| Crystal | Space group | Case | Method | Remark | ⁶⁷Zn Fermi contact parameter a [MHz] | b(⁶⁷Zn) (hyperfine convention A∥ = a + 2b) [MHz] |
|---|---|---|---|---|---|---|
| wurtzite ZnO | - | complex of Ag at the Zn position and Si at the Zn position (AgZn–SiZn), charge +2, spin 1/2, about C1 symmetry, nucleus: Zn with 4 O at 1.96 to 2.02 Å, 2.95 Å from the atom with the most spin | DD-PBE0 on HSE06 geometries | the isotropic part lacks core polarization | -5.91 | -0.86 |
| InGaZnO₄ | P2/m, No. 10 | complex of W at the In position and F at an interstitial site (W_In–Fᵢ), Ga and Zn ordered in rows, charge +1, spin 1/2, on the In site with 6 O at a mean 2.19 Å, about Cs symmetry, nucleus: Zn with 4 O at 1.96 to 2.05 Å, 3.52 Å from the atom with the most spin, mean of 2 alike | PBEsol on HSE06 geometries | sensitive to the k-mesh; the isotropic part lacks core polarization | 0.77 | 0.12 |
| α-Al₂O₃ | R-3c, No. 167 | complex of Ge at the Al position and Zn at the Al position (GeAl–ZnAl), charge +1, spin 1/2, about C1 symmetry, nucleus: Zn with 6 O at 1.92 to 2.18 Å, part of the defect, 2.08 Å from the atom with the most spin | PBEsol on HSE06 geometries | the isotropic part lacks core polarization | -28.7 | -17.4 |